Computed values

According to DFT-r2SCAN, the (101) surface plane of Hf$_4$CoBi$_2$ (space group I4/mcm) (11.5 Å thick layer) has a WF of 3.53 eV.
At the AM05 level, Ta at the W position in WAl$_3$ (space group Pmm2) (substituted fraction x = 1/8) (remark: doubtful: it includes the strain energy of another functional's geometry) shows a substitution energy of -0.38 eV.
According to MACE-MPA-0 (machine-learned potential), a neutral Pt-on-Si antisite (site 2 of 2) in LaThPt$_4$Si$_4$ (space group C2/m) (30-atom simulation cell, with respect to the elemental phases) has an energy of formation of -0.14 eV.
According to DFT-PBEsol, BaCaLa (space group P4/nmm) has a formation enthalpy of 0.06 eV per atom.
As measured, SiO2 (amorphous) has an electron affinity of 0.9 eV (298 K). At the DFT (LDA) level, the (001) surface plane of α-cristobalite silicon(IV) oxide (space group P4$_1$2$_1$2) (7.0 Å thick layer) shows an EA of 4.71 eV.
According to SOGGA, SrMg$_2$Rh$_2$ (space group P4/mbm) has a near-Fermi-level density of states (DOS, window half-width ≈ 0.4 eV) of 0.545 states/eV per atom.
At the DFT-r2SCAN level, a neutral Al vacancy in LaCuAlSi2 (space group I-4m2) (25-atom cell) shows a mean outward displacement of first-shell atoms from the defect site of -0.149 angstrom and a maximum host-atom displacement of 0.155 angstrom.
According to TM, Hf$_4$Ta$_3$MoNb$_4$ (space group I4mm) has a near-Fermi-level density of states (DOS, window half-width ≈ 0.4 eV) of 1.377 states/eV per atom.
According to TM, the (0001) surface plane of Ir$_2$Rh (space group P$\bar{3}$m1) (19.8 Å thick layer) (remark: doubtful: it includes the strain energy of another functional's geometry) has a surface energy of 2.90 J/m2.
At the SevenNet-l3i5 (machine-learned potential) level, MgSn$_2$Pb$_2$Se$_5$ (space group Cm) shows a bulk modulus of 43 GPa.
According to r2SCAN+D4, RbAg$_3$Te$_2$ (space group P$\bar{3}$m1) has a calculated largest gap near E$_F$ of 1.833 eV and a calculated HOMO-LUMO gap of 1.833 eV.
At the DFT-HSE06 level, a neutral Rh interstitial in YRhBC (space group P4/nmm) (32-atom cell, from the pure elements) (remark: doubtful: it includes the strain energy of another functional's geometry) shows an energy of formation of 2.64 eV.
At the DFT-HSE06 level, Pb at the In position (site 5 of 8) in In$_8$PAs$_7$ (space group Cm) (substituted fraction x = 1/16) shows a substitution energy of 1.47 eV.
At the DFT-HSE06 level, the (11$\bar{2}$0) surface plane of FeCo$_3$Ni$_2$ (space group P3m1) (4.9 Å thick layer) (remark: doubtful: it includes the strain energy of another functional's geometry) shows a surface energy of 1.86 J/m2.
At the rev-vdW-DF2 level, a neutral Sc interstitial in ScHf2Ga9 (space group P4/mmm) (48-atom cell) shows a near-Fermi-level density of states (DOS, window half-width ≈ 0.4 eV) of 0.369 states/eV per atom.
As measured, TeO2 (P41212) has an optical gap of 3.75 eV (α). According to DFT-HSE06, paratellurite (tellurium(IV) oxide) has a calculated band-gap energy of 4.03 eV.
According to GFN1-xTB (tight binding), Ge$_8$SnSi (space group Cm) has a volume per atom of 24.7 Å3/atom.
According to DFT-r2SCAN, Nb$_2$V$_3$Ru (space group Cmmm) has a mass density of 8.225 g/cm^3, a ⟨d$_{NN}$⟩ of 2.629 angstrom, an a of 4.406 angstrom, a lattice constant b of 13.11 angstrom, a cell length c of 3.073 angstrom and an average distance from Nb to its 8 nearest neighbors of 2.696 angstrom.
At the DFT-r2SCAN level, a film with its surfaces parallel to the (11$\bar{2}$0) planes of Ta$_4$SnC$_2$P (ca. 8 Å thick, in the ordered crystal's own setting, outermost Sn sites occupied by Si) shows a near-Fermi-level density of states (DOS, window half-width ≈ 0.2 eV) of 0.508 states/eV per atom.
According to DFT-r2SCAN, a neutral Cr vacancy in CrTi3C2N2 (space group P4mm) (32-atom cell) has a mean outward displacement of first-shell atoms from the defect site of 0.090 angstrom and a maximum host-atom displacement of 0.102 angstrom.
According to HSE06+D3(BJ), a 2D slab of Ca$_2$FeO$_3$Br (space group P4/nmm) (1-layer-thick film) (remark: not the ground state) has an IP of 5.59 eV.
At the PET-OMAD-S (machine-learned potential) level, BaAg2GaGe (space group P4/nmm) shows a C44 of 28.75 GPa, a polycrystalline Poisson's ratio ν (Hill average) of 0.329, an isotropic aggregate V$_P$ of 3.504 km/s, a transverse elastic wave velocity in the polycrystal of 1.768 km/s and a Debye temperature (elastic) of 209.6 K.
According to sX-LDA, a film with its surfaces parallel to the (10$\bar{1}$1) planes of aluminium diboride (AlB$_2$) (film thickness ~10 Å) has a calculated band-gap energy of 0.00 eV.
At the r2SCAN+SOC level, a neutral Ti-on-Zn antisite (site 5 of 5) in TiAg$_3$Zn$_{12}$ (space group P4/mmm) (32-atom simulation cell, with respect to the elemental phases) (remark: doubtful: it includes the strain energy of another functional's geometry) shows an energy of formation of 0.22 eV.